Simulation summary

Formula	Symmetry	Theory	Real relative permittivity (n² − k²) at 633 nm	ε″(633 nm)
Al5Ga7	C2/m, no. 12	DFT-r2SCAN	-64	14
IrVZr	Amm2, no. 38	DFT-r2SCAN	0.32	29
Mo3WB4	Imm2, no. 44	DFT-r2SCAN	-6.5	30
ZrScLa2P4	P2/m, no. 10	DFT-r2SCAN	11	10
Ca2Pt3Al4Si	P-4m2	DFT-r2SCAN	-5.9	21
FrPtTl	C2/m	DFT-r2SCAN	2.5	12
L12 Pd3Y	-	DFT-r2SCAN	17	11
ZnCu2Ba	Pmmn, no. 59	DFT-r2SCAN	-8.9	12
Ag3K4Cl10	I4/mmm, no. 139	r2SCAN+rVV10	-0.36	0.98
Bi2GaLa7N2	I4/mmm, no. 139	r2SCAN+rVV10	0.81	10
Au6GeBi2	P-3m1, no. 164	DFT-r2SCAN	-9.1	28
AlMnRu2	P4/mmm, no. 123	DFT-r2SCAN	-0.57	20
Al9Co3Si	P6_3/mmc, no. 194	DFT-r2SCAN	-1.2	29
Ni3Pt4Al	I4/mmm	DFT-r2SCAN	-9.9	24
Zn2Ni3Mg	P4/mmm, no. 123	DFT-r2SCAN	-8.5	14
Sn6Ta6Ca	P6/mmm, no. 191	DFT-r2SCAN	2.2	19
Cu4Pt4Pd	I4/mmm, no. 139	DFT-r2SCAN	-15	17
Al5Pd2Mg	Immm, no. 71	DFT-r2SCAN	-7.0	19
Sr2Cu3InGa4	P-4m2	DFT-r2SCAN	-10	15
HoB2	P6/mmm	DFT-r2SCAN	3.6	8.1
Sr2Al3Si	Pmm2	DFT-r2SCAN	12	17
ZnRhNb2	P4/mmm, no. 123	DFT-r2SCAN	-15	21
η-Cu2In	P63/mmc	DFT-r2SCAN	-6.2	36
Bi3Te2Se	P-3m1, no. 164	r2SCAN+rVV10	30	32
RhNb15	Pm-3m, no. 221	DFT-r2SCAN	-8.3	27
TlFr2F4	I4/mmm, no. 139	DFT-r2SCAN	1.7	0.06
AgRu3Y4	P4/mmm, no. 123	DFT-r2SCAN	-0.93	12
Zn6Au5	Immm, no. 71	DFT-r2SCAN	-17	12
Ga6Ni4La	P-6m2, no. 187	DFT-r2SCAN	-8.6	17
AuLa3N	P4/mbm, no. 127	r2SCAN+rVV10	-3.9	13
CuRhNb	I4mm, no. 107	DFT-r2SCAN	17	21
PtRh3Y2Si4	P-4m2, no. 115	DFT-r2SCAN	-4.0	14